First-principles data

* YNbN$_{2}$Br$_{2}$ in P2/c: r2SCAN+rVV10 net spin moment 0.00 μB/atom
* K3Br2Cl in I4/mmm: r²SCAN net spin moment 0.00 μB/atom
* Re$_{2}$C (rhenium carbide) in P6$_{3}$/mmc: r²SCAN net spin moment 0.00 μB/atom
* TiFeSi (titanium iron silicide) in Ima2: BEEF-vdW (remark: the magnetic order is undecided) net spin moment 0.04 μB/atom
* ZrSiS in P4/nmm: r2SCAN+rVV10 net spin moment 0.00 μB/atom
* NaLaVO$_{4}$ (sodium lanthanum vanadium oxide) in P4/nmm: r²SCAN net spin moment 0.00 μB/atom
* TlPO$_{3}$ in P2$_{1}$: r2SCAN+rVV10 net spin moment 0.00 μB/atom
* BaAg$_{2}$Ge$_{2}$ (barium silver germanide) in I4/mmm: GGA-PBE net spin moment 0.00 μB/atom
* CaIn$_{2}$Se$_{4}$ (calcium indium selenide) in I$\bar{4}$: HSE06+D3 net spin moment 0.00 μB/atom
* LiRhSe$_{2}$ (lithium rhodium selenide) in P$\bar{3}$m1: r²SCAN net spin moment 0.00 μB/atom
* RbPa$_{2}$As$_{3}$ (rubidium protactinium arsenide) in P$\bar{3}$m1: GGA-PBE net spin moment 0.00 μB/atom
* HgCd$_{2}$F$_{6}$ (mercury cadmium fluoride) in Immm: r2SCAN+rVV10 net spin moment 0.00 μB/atom